Ca$_{6}$SnPbNF (space group F$\bar{4}$3m, No. 216)
functional: mBEEF
ΔH$_{f}$: -1.32 eV/atom

B2 RhAl (space group Pm-3m), -3% biaxial strain in the (110) plane
functional: HSE03
computed band-gap energy: 0.00 eV